compound  symmetry  theory  remark  E_mix (ref. ZnSiN2 and MgSiN2, both R-3m) [meV atom⁻¹]
MgZnSi2N4  P2/m, #10  rev-vdW-DF2  doubtful: it includes the strain energy of another functional's geometry  -5.925